First-principles data

Task: estimate the DFT (PBE) result for ZrSiO₄ (zirconium silicate) (I4₁/amd, No. 141) (uniaxial strain ε = -3% along [110]).
Answer: lowest optical phonon at the zone centre (negative if imaginary) 130.9 cm⁻¹, mean electronic relative permittivity 4.168 and long-wavelength refractive index (mean over directions) 2.042
In the lab, unstrained ZrSiO4 (zircon, I41/amd) shows an electronic permittivity of 3.84 (above 10^12 Hz) and a refractive index of 1.94 (single crystal, at 589 nm).